{"formula": "GeSi3", "sg": "I-42d, no. 122", "case": "+3% uniaxial strain along [100]", "xc": "LC-ωPBE", "calculated minimum direct band gap [eV]": 5.096, "total energy per atom referenced to zero strain [meV per atom]": 8.356, "uniaxial stress (tension positive) [GPa]": 4.551}
{"formula": "Cr3Al", "sg": "Fm-3m, no. 225", "xc": "DFT-HSE06", "remark": "doubtful", "magnetization M [μB/atom]": 0.75}
{"formula": "Cs2Mg2Si2O7", "sg": "P-31m", "xc": "TASK", "electron band mass [m_0]": 0.86}
{"formula": "Mn2Ru4Al3In3", "sg": "I4/mmm, no. 139", "xc": "DFT-PBEsol", "D(E) averaged from about 0.4 eV below to about 0.4 eV above EF [states/eV per atom]": 0.644, "DOS spin polarization near EF [%]": -25.74, "Hill shear modulus [GPa]": 63.71, "polycrystalline Young's modulus (Hill) [GPa]": 168.3, "C11 [GPa]": 262.6, "C12 [GPa]": 62.28}
{"formula": "CrB-type YGe", "xc": "DFT (LDA)", "D(E) averaged from about 0.2 eV below to about 0.2 eV above EF [states/eV per atom]": 0.521, "avg. Fermi velocity vF [10⁵ m/s]": 4.429}
{"formula": "YFe2Al2C", "sg": "P4/mmm, no. 123", "xc": "PBEsol+DMFT", "maximum dynamically screened moment of a d shell in the paramagnetic state [μB]": 0.304, "maximum instantaneous local moment of a d shell [μB]": 1.712, "quasi-particle mass in units of the bare band mass": 1.325}
{"formula": "V3Ga", "sg": "Pm-3n, no. 223", "case": "on the lattice of Nb3Ga", "xc": "mBEEF", "D(E) averaged from about 0.2 eV below to about 0.2 eV above EF [states/eV per atom]": 1.254, "DOS spin polarization near EF [%]": -26.57, "maximum site-projected spin moment [μB]": 0.797}
{"formula": "ScPbIO6", "sg": "P312, no. 149", "xc": "RPA@r²SCAN", "formation energy per atom [eV atom⁻¹]": -1.57}
{"formula": "Cs5K3S2Se2", "sg": "Cm, no. 8", "case": "-1.2% uniaxial strain along [100]", "xc": "DD-RSH-CAM", "calculated minimum direct band gap [eV]": 4.092}
{"formula": "InAl2Te3", "sg": "C2/m, no. 12", "xc": "HSE06+D3(BJ)", "remark": "without LO-TO splitting", "top zone-centre optical mode [cm-1]": 433}
{"formula": "SnSTe", "sg": "P-3m1, no. 164", "xc": "r²SCAN+rVV10+SOC", "volume [Å3/atom]": 27.6}
{"formula": "L12 Ni3Pd", "sg": "Pm-3m", "xc": "HISS", "C44 [GPa]": 85.27, "maximum site-projected spin moment [μB]": 0.984, "Poisson's ratio (Voigt–Reuss–Hill average)": 0.326, "longitudinal acoustic velocity (polycrystalline average) [km s⁻¹]": 4.633, "S-wave velocity of the polycrystalline material [km s⁻¹]": 2.354, "Debye temperature from elastic constants [K]": 334.1}